Computed values

Calculations on the decomposition of an adsorbed C6 chain to adsorbed CCCC and adsorbed C2 on RhAl(110) with mixed Al/Rh termination (chain-C6: a chain of bare carbon atoms) with rev-vdW-DF2 yield a stretched C–C distance of the dissociating bond in the transition state of 1.93 Å, a transition-state imaginary-mode wavenumber with immobile slab atoms, sign dropped of 515 cm-1, a Q_ads^TS (Bader, net) of -2.56 e and a ΔZPE‡ (forward) of -0.06 eV. Calculations on the reaction CH2C(O)CCO* → CHC(O)CCO* + H* on Ir(211) with RPBE//rev-vdW-DF2 (remark: not checked against measurements) yield a reaction energy for separately adsorbed reactants and products of -0.21 eV. Calculations on the surface-bound S atom on the Al-terminated RuAl(100) slab (1.4 S atoms/nm², most stable site) with BEEF-vdW on rescaled rev-vdW-DF2 geometries (remark: the same calculation in rev-vdW-DF2 missed its lab check on pure metals) yield a formation energy of adsorbed S from H2S(g) with H2(g) as by-product (negative means exothermic) of -1.77 eV. With CCSD(T)//ωB97X-D3(BJ), we obtain for the gas-phase electron-impact dissociative ionization ZnFCl + e⁻ → F⁺ + ZnCl + 2e⁻ (remark: not checked against measurements) a thermochemical threshold at 0 K of 22.61 eV. Calculations on the vapor-phase conversion of ScCl3 to Sc((CH3)3CNH)Cl2 by protonolysis with (CH3)3CNH2 (byproduct HCl) with PBE0-D3(BJ)//ωB97X-D3(BJ) (remark: the same calculation in ωB97M-V missed its lab check on transition metals' reaction enthalpies) yield a reaction enthalpy ΔHr (298 K) of 84.6 kJ mol⁻¹. With RPBE//rev-vdW-DF2, we obtain for RuH2 adsorbed on Ru(0001) (remark: the same calculation in rev-vdW-DF2 missed its lab check) a ΔEf vs. Ru(s) and H2(g) of 0.65 eV. Calculations on a 5-layer stack of WS2 in AbA CaC AbA CaC AcA stacking (sites lettered from the bottom, anions in capitals) with LDA (remark: not checked against measurements; the LDA lacks long-range dispersion) yield an interlayer binding energy per interface of 12.23 meV/Å^2. With HSE06 on r²SCAN+rVV10 geometries, we obtain for a freestanding (011)-oriented Hf0.5Zr0.5O2 thin film 8 cation layers thick, cut from the ferroelectric orthorhombic Pca2_1 phase (polar axis c, Hf and Zr in alternate planes, at -1.5% biaxial strain, with 1 × (OH⁻ added on the positive face and H⁺ added on the negative face) per 36 Å² cell) (remark: not checked against measurements; sensitive to the arrangement of H; the k-mesh can miss a band edge) an ionization energy (IE) of the surface toward which the polarization points of 7.67 eV, an E_vac − E_VBM at the negative polar surface of 6.59 eV, an Eea (positively polarised face) of 2.54 eV, a depth of the conduction band minimum below the vacuum level of the negative polar face of 1.45 eV and a calculated Eg (counting any surface states) of 5.14 eV. With HSE06, we obtain for a vanadium-for-Ga substitution in monoclinic gallium oxide (on the 4i site with 6 O neighbours at a mean 2.00 Å, with the pure elements as reservoirs) (remark: a hybrid suits this metal reservoir poorly; not checked against measurements) a formation energy ΔEf with the Fermi level at the center of the bandgap of -2.41 eV, an equilibrium charge state for a mid-gap Fermi level of 1 e, an E_f(q = +2, EF = E_VBM) of -5.53 eV, an E_f(q = +1, EF = E_VBM) of -4.52 eV and an E_f(q = 0, EF = E_VBM) of -2.15 eV. Calculations on 1-octanethiol adsorbed on methylated amorphous SiO2 (a model of SiOCH), with 2.8 Si-CH3 and 1.4 OH per nm² (2.90 nm² cell, gas at 10 Pa) with transition-state theory on optB88-vdW//r²SCAN+rVV10 (remark: not checked against measurements; one patch of a glass that a learned potential made; the slab may have a lower form) yield a base-10 logarithm of the equilibrium fractional coverage of the intact adsorbate at 250 °C, without reactions of -4.6. Calculations on an O vacancy (charge +1; the missing O was bonded to 2 In and 2 Zn; nearest metals In at 1.7 Å, Zn at 2.0 Å, Zn at 2.3 Å, Ga at 3.0 Å and In at 3.1 Å) in amorphous oxide with a metal composition of In:Ga:Zn = 1:1:4 with HSE06 (remark: not checked against measurements; a learned potential made the glass) yield an energy measured from the midpoint of the two neighbouring charge states' energies (never thermodynamically stable if positive) of 0.45 eV. With a collision-limit estimate on r²SCAN-D4//PBE0-D3(BJ), we obtain for the gas-phase reaction WF5(OH) → WF4(OH) + F (remark: not checked against measurements) a log10(k∞,max/s⁻¹) at 200 °C of -37.3, a log10(k∞,max/s⁻¹) at 300 °C of -27.8 and a log10(k∞,max/s⁻¹) at 400 °C of -21.1. Calculations on the reaction CH2CHO(g) + e⁻ → CHCHO⁻(g) + H(g) (parent molecule: vinoxy radical) with r²SCAN-D4//ωB97X-D3(BJ) (remark: not checked against measurements) yield a thermochemical threshold at 0 K of 2.81 eV. Calculations on the reaction Sn (second layer) + Ge (top layer) → Sn (top layer) + Ge (second layer) (direct exchange between the top two layers; the two bonded atoms swap places directly, with no adatom or vacancy to help) on clean Ge(001)-2×1 (2.56 nm² cell) with rev-vdW-DF2//r²SCAN+rVV10 (remark: not checked against measurements; a bare dimer is flat rather than buckled in some state; a structure isn't fully relaxed; its electronic state is in doubt) yield a forward reaction barrier, Ea,fwd of 0.98 eV, a barrier for the reverse reaction of 1.20 eV and an energetic span δE, max(Ej − Ei) with state j after state i of 1.01 eV. With LC-ωPBE-D3(BJ)/SMD//B3LYP-D4, we obtain for the reaction of the Ga2O3 model cluster Ga(OH)2(H2O)-OGa(OH)2(H2O) with two molecules of HF in water that breaks the Ga–O bond (3 further explicit waters, etchant at 1 mol/L, its parts already together, a path on which the metal first binds the new group) (remark: this method missed its lab check; the change with temperature is unreliable; the metal has fewer neighbors than in many solids, so may react far more easily than its film; the metal may hold too few waters; ωB97M-V's barriers on metals are below measured ones; forms with a further bridge, which can be much lower, were left out) a log₁₀(k_TST/s⁻¹) per bond (80 °C, [preassociated etchant] = 1 M) of 5.6. With RPBE, we obtain for Pt-Al divacancy in PtAl (space group P213) (remark: the same calculation in r2SCAN missed its lab check on diffusion in compounds; a lower path may exist) a diffusion barrier of 1.06 eV and a diffusion activation energy Q, E_f + Em, stoichiometric composition at 300 °C of 3.65 eV. With harmonic transition-state theory on r²SCAN+rVV10//rev-vdW-DF2, we obtain for SiH* → H* + Si* on the Si-terminated (110) surface of Mo3Si (remark: the same calculation in rev-vdW-DF2 missed its lab check on barriers) a log10 of the forward rate constant in s⁻¹ at 200 °C of 9.2, a log10 of the forward rate constant in s⁻¹ at 300 °C of 9.9, a log10 of the forward rate constant in s⁻¹ at 400 °C of 10.3 and a base-10 logarithm of the per-site reverse rate constant in s⁻¹ at 300 °C and unit coverages of 10.2. Calculations on the gas-phase dissociative electron attachment e⁻ + GaMeCl2 → GaCl2⁻ + CH3 with ωB97M-V//ωB97X-D3(BJ) (remark: not checked against measurements) yield a thermochemical threshold at 0 K of 0.10 eV. With r²SCAN + transition-state theory, we obtain for interstitial H in non-crystalline In-Zn oxide of metal ratio In:Zn = 5:1 (mean over samples) (remark: a learned potential made the glass; the activation energy is too high, to judge by measurements) an Arrhenius activation energy of the defect diffusivity (q = +1, 100–400 °C) of 1.15 eV. With PBEsol on HSE06 geometries, we obtain for F on C's site next to N on C's site in 4H-SiC (space group P63mc) (4H polytype, charge +1, spin 1/2, on the hexagonal site of C and the quasi-cubic site of C, about C1 symmetry, nucleus: Si with 3 C at 1.87 to 1.98 Å, 3.21 Å from the atom with the most spin) (remark: this charge is never the stable one; rough, as it's sensitive to the k-mesh; the isotropic part lacks core polarization) an isotropic part of the ²⁹Si hyperfine tensor of -121 MHz and a ²⁹Si dipolar hyperfine coupling T (A∥ = a_iso + 2T) of -9.64 MHz. Calculations on the reaction HCl(g) → HCl(surface, split or whole) on AlN(10-10), with one OH on each top Al and one H on each top N, after adsorbing 1.1 HCl per nm² (0.93 nm² cell) with RPBE//r²SCAN+rVV10 (remark: not checked against measurements; the starting surface has a lower form) yield an average reaction energy from zero to this coverage of -0.25 eV. Calculations on the reaction O(surface) + Cl2(g) → 2 Cl(surface) + 1/2 O2(g) on initially bare anatase TiO2(101), after replacing 2.6 O per nm² by 2 Cl each (1.16 nm² cell) with HSE06//r²SCAN+rVV10 (remark: not checked against measurements) yield an average reaction energy from zero to this coverage of -0.04 eV. With HSE06 ΔSCF on r²SCAN geometries, we obtain for an In atom (with a share of the trapped electrons; neighbours O at 2.18, 2.21, 2.21, 2.34 and 2.36 Å; nearest metal In at 2.90 Å; 2.64 Å from the defect) at interstitial H (charge -1; as a hydroxyl; nearest metals In at 2.6 Å, In at 2.6 Å, Zn at 2.7 Å, Zn at 2.8 Å and Zn at 3.0 Å) in amorphous oxide with a metal composition of In:Ga:Zn = 2:1:2 (remark: not checked against measurements; a learned potential made the glass; it may ionize in a larger cell; metals trap two of the electrons, and in HSE06 such forms are almost never as stable as charge +1; includes a lasting rearrangement of the glass; without the cell's charged background, about 0.2 eV higher per unit of positive charge) a ΔBE(In 3d) relative to the In mean in the defect-free film of -0.55 eV. With HSE06 ΔSCF on r²SCAN geometries, we obtain for interstitial C in monoclinic HfO2 (space group P21/c) (charge +4, atom: Hf with 7 O at 2.06 to 2.27 Å and 1 C at 2.66 Å, 2.7 Å from the defect) (remark: such values missed their lab check, which had only other elements; the frozen core may make Hf's shifts 10 to 20% too large) a Hf 4f core-electron binding energy shift (ΔCEBE) relative to the pristine lattice of 1.13 eV.